Calculated properties

SevenNet-l3i5 (machine-learned potential) gives a neutral Sb vacancy (3-fold site) in KSb2Se4 [P-1] (28-atom cell, from the pure elements) (remark: doubtful: it relaxed to a cell whose proportions differ from the given one's by over 8%) a formation energy of 1.40 eV. mBEEF predicts that As2 Cu1 Lu1 [P4/nmm, tetragonal] (remark: doubtful: it includes the strain energy of another functional's geometry) has an E_f of -0.82 eV/atom. r²SCAN gives a neutral vacant aluminum site (next to 5 Al, 4 Cu and 2 Ir) in Al5 Cu3 Ir2 [C2/m, monoclinic] (30-atom cell, from the pure elements) a formation energy of 2.63 eV. HSE predicts that the (100) face of Au1 Mg1 Zn2 [I-4m2, tetragonal] (10.1 Å film) has a density of states within about 0.2 eV of the Fermi energy of 0.270 states/eV per atom. N12 gives Cs1 Hg1 Li1 Se2 [I-4m2, tetragonal] an average electron effective mass of 0.15 mₑ. PET-OMAD-S (machine-learned potential) predicts that In1 Sb1 Se2 [R-3m, rhombohedral] has an E_f of -0.30 eV/atom. r²SCAN+SOC gives BaRh3Ge2 [P6/mmm] a density of states within about 0.4 eV of the Fermi energy of 0.345 states/eV per atom. r²SCAN+D3(BJ)-ATM predicts that a niobium-for-indium substitution in chalcopyrite CuInS2 (1 in 8) has a ΔE_sub of 0.39 eV.